Simulation summary

Ba8SiGeBr8 in P-1 by r2SCANh (remark: doubtful: it includes the strain energy of another functional's geometry) → energy of mixing from Ba4SiBr4 and Ba4GeBr4 in the C2/m structure -0.012 meV/atom